* ZnHg2Te3 (space group I-4m2), (100) facet, 4.5 Å thick film: r²SCAN+D3(BJ) computed smallest valence-to-conduction band gap at the same k-point 1.655 eV
* AlIrBaO6 (space group P312), (11-20) facet, 7.6 Å thick film: HSE06 computed smallest valence-to-conduction band gap at the same k-point 1.048 eV
* PdRb2Cl3I (space group Amm2), (110) facet, 8.2 Å thick film: PBEsol computed smallest valence-to-conduction band gap at the same k-point 1.307 eV
* Hg2SnCs2Te4 (space group C2/m): LDA computed smallest valence-to-conduction band gap at the same k-point 0.647 eV
* YTOS (space group I4/mmm), (101) facet, 3.7 Å thick film: HISS computed smallest valence-to-conduction band gap at the same k-point 3.313 eV; vs experiment: bulk Y2Ti2O5S2 (I4/mmm): band gap = 1.9 eV
* HgNaPS4 (space group I-4), (100) facet, 12.7 Å thick film: HISS (remark: doubtful: the cells may differ in a second way, such as a distortion that only some of them made, so their differences needn't come from the stated change) computed smallest valence-to-conduction band gap at the same k-point 3.840 eV
* B4PAs2Sb (space group Cm), (010) facet, 8.5 Å thick film: EV93 computed smallest valence-to-conduction band gap at the same k-point 0.698 eV
* Al2SrBa2As4 (space group C2/m), (010) facet, 8.3 Å thick film: HSE06 computed smallest valence-to-conduction band gap at the same k-point 0.503 eV
* Ag2BrI (space group P6_3mc), nanosheet, 1 layer thick: r²SCAN+D3(BJ) computed smallest valence-to-conduction band gap at the same k-point 2.074 eV
* Ag2CdI4 (space group I-42m), (101) surface, 5.7 Å film: PBEsol computed smallest valence-to-conduction band gap at the same k-point 2.540 eV
* InSbS4 (space group P2/m), nanosheet, 1 layer thick: HSE06 computed smallest valence-to-conduction band gap at the same k-point 1.706 eV
* HfZrS2Se2 (space group P21/m), sheet, 4 layers: HISS computed smallest valence-to-conduction band gap at the same k-point 1.788 eV